First-principles data

polar Pca2₁ phase of HfO$_{2}$ with 6.25 cat.% K and compensating vacancies on 4.69% of O sites, stress-free, one quasi-random Hf30K2O61 cell / DFT-LDA (remark: not checked against measurements; the polar phase is strongly distorted) / average high-frequency dielectric constant ε$_{∞}$: 5.00
monoclinic HfO$_{2}$, space group P21/c, doped with sodium (6.25% of cation sites) and containing 4.69% compensating oxygen vacancies, stress-free, one quasi-random Hf30Na2O61 cell / r2SCAN+rVV10 (remark: not checked against measurements) / average high-frequency dielectric constant ε$_{∞}$: 4.39
Al/Cl co-substituted polar orthorhombic ZrO$_{2}$, Al at 6.25% of the cation sublattice and Cl at 3.12% of the anion sublattice, stress-free, one quasi-random Zr30Al2O62Cl2 cell / DFT-LDA (remark: not checked against measurements) / average high-frequency dielectric constant ε$_{∞}$: 5.40
polar o-ZrO$_{2}$ co-doped on the cation sublattice with Ge (6.25%) and Ce (6.25%), stress-free, one quasi-random Zr28Ge2Ce2O64 cell / DFT (PBEsol) (remark: not checked against measurements) / average high-frequency dielectric constant ε$_{∞}$: 5.62
monoclinic (P21/c) Hf0.75Zr0.25O2 with Al on 6.25% of the cation sites and compensating vacancies on 1.56% of the O sites, stress-free, one quasi-random Hf23Zr7Al2O63 cell / HSE06 hybrid DFT (remark: not checked against measurements) / average high-frequency dielectric constant ε$_{∞}$: 4.23
tetragonal (P42/nmc) phase of Hf$_{0.5}$Zr$_{0.5}$O$_{2}$ with cation-site Y on 12.5% of cation sites and anion-site F on 6.25% of anion sites, stress-free, one quasi-random Hf14Zr14Y4O60F4 cell / r2SCAN meta-GGA (remark: not checked against measurements; the tetragonal cell is distorted, and is tetragonal only on average; the cell is held, and may deform if free) / average high-frequency dielectric constant ε$_{∞}$: 4.65
t-phase ZrO$_{2}$ (P42/nmc) with 6.25% Nd (cation-site basis) and 1.56% compensating O vacancies (O-site basis), clamped to the polar phase's (001) plane at 0% biaxial strain, in its own lowest orientation, one quasi-random Zr30Nd2O63 cell / DFT (PBEsol) (remark: not checked against measurements) / average high-frequency dielectric constant ε$_{∞}$: 5.46
tetragonal (P42/nmc) HfO$_{2}$ co-doped with 12.5 at.% Sc and 6.25 at.% W (cation basis), stress-free, one quasi-random Hf26Sc4W2O64 cell / DFT-LDA (remark: not checked against measurements; the tetragonal cell is distorted, and is tetragonal only on average) / average high-frequency dielectric constant ε$_{∞}$: 5.31
polar orthorhombic (Pca21) Hf0.5Zr0.5O2 with Sc on 3.12% of the cation sites and F on 1.56% of the anion sites, stress-free, one quasi-random Zr16Hf15ScO63F cell / DFT (PBEsol) (remark: not checked against measurements) / average high-frequency dielectric constant ε$_{∞}$: 5.29
Hf$_{0.5}$Zr$_{0.5}$O$_{2}$:C in the monoclinic P21/c phase, C on 1.56% of the anion sublattice, compensating V_O on 1.56% of sites, stress-free, one quasi-random Hf16Zr16CO62 cell / HSE06 hybrid DFT (remark: not checked against measurements) / average high-frequency dielectric constant ε$_{∞}$: 4.49
polar orthorhombic (Pca21) ZrO2 with Ge on 6.25% of the cation sites and Ti on 6.25% of the cation sites, stress-free, one quasi-random Zr28Ge2Ti2O64 cell / DFT-LDA (remark: not checked against measurements) / average high-frequency dielectric constant ε$_{∞}$: 5.57
t-phase ZrO$_{2}$ (P42/nmc) with 6.25% Na (cation-site basis) and 4.69% compensating O vacancies (O-site basis), stress-free, one quasi-random Zr30Na2O61 cell / r2SCAN+rVV10 (remark: not checked against measurements) / average high-frequency dielectric constant ε$_{∞}$: 4.91
tetragonal (P42/nmc) HfO$_{2}$ co-doped with 6.25 at.% Sr and 6.25 at.% W (cation basis), stress-free, one quasi-random Hf28Sr2W2O64 cell / HSE06 hybrid DFT (remark: not checked against measurements; the tetragonal cell is distorted, and is tetragonal only on average) / average high-frequency dielectric constant ε$_{∞}$: 4.43
monoclinic (P21/c) Hf0.25Zr0.75O2 with La on 6.25% of the cation sites and compensating vacancies on 1.56% of the O sites, stress-free, one quasi-random Zr23Hf7La2O63 cell / r2SCAN meta-GGA (remark: not checked against measurements) / average high-frequency dielectric constant ε$_{∞}$: 4.76
(Ge, Ce) co-doped monoclinic ZrO$_{2}$ (P21/c) with 3.12% Ge and 3.12% Ce on the cation sites, stress-free, one quasi-random Zr30GeCeO64 cell / r2SCAN meta-GGA (remark: not checked against measurements) / average high-frequency dielectric constant ε$_{∞}$: 4.88
monoclinic (P21/c) Hf0.5Zr0.5O2 with Sc on 6.25% of the cation sites and H on 3.12% of the anion sites, stress-free, one quasi-random Hf15Zr15Sc2O62H2 cell / DFT-LDA (remark: not checked against measurements) / average high-frequency dielectric constant ε$_{∞}$: 5.13
monoclinic (P21/c) ZrO2 with Eu on 6.25% of the cation sites and compensating vacancies on 1.56% of the O sites, stress-free, one quasi-random Zr30Eu2O63 cell / r2SCAN meta-GGA (remark: not checked against measurements) / average high-frequency dielectric constant ε$_{∞}$: 4.77
tetragonal (P42/nmc) phase of Hf$_{0.5}$Zr$_{0.5}$O$_{2}$ with cation-site Sc on 3.12% of cation sites and anion-site H on 1.56% of anion sites, stress-free, one quasi-random Zr16Hf15ScO63H cell / HSE06 hybrid DFT (remark: not checked against measurements) / average high-frequency dielectric constant ε$_{∞}$: 4.61
tetragonal (P42/nmc) ZrO2 with Y on 3.12% of the cation sites, Gd on 3.12% of the cation sites and compensating vacancies on 1.56% of the O sites, stress-free, one quasi-random Zr30YGdO63 cell / DFT-LDA (remark: not checked against measurements) / average high-frequency dielectric constant ε$_{∞}$: 5.52
(Sr, Ta) co-doped monoclinic HfO$_{2}$ (P21/c) with 3.12% Sr and 6.25% Ta on the cation sites, stress-free, one quasi-random Hf29Ta2SrO64 cell / HSE06 hybrid DFT (remark: not checked against measurements) / average high-frequency dielectric constant ε$_{∞}$: 4.30
HfO$_{2}$:C in the monoclinic P21/c phase, C on 1.56% of the anion sublattice, compensating V_O on 1.56% of sites, stress-free, Hf32CO62 cell / r2SCAN meta-GGA (remark: not checked against measurements) / average high-frequency dielectric constant ε$_{∞}$: 4.65
La/Cl co-substituted polar orthorhombic ZrO$_{2}$, La at 6.25% of the cation sublattice and Cl at 3.12% of the anion sublattice, stress-free, one quasi-random Zr30La2O62Cl2 cell / r2SCAN+rVV10 (remark: not checked against measurements) / average high-frequency dielectric constant ε$_{∞}$: 5.08
tetragonal (P42/nmc) HfO$_{2}$ co-doped with 6.25 at.% Mg and 6.25 at.% W (cation basis), stress-free, one quasi-random Hf28Mg2W2O64 cell / DFT (PBEsol) (remark: not checked against measurements; the tetragonal cell is distorted, and is tetragonal only on average) / average high-frequency dielectric constant ε$_{∞}$: 5.15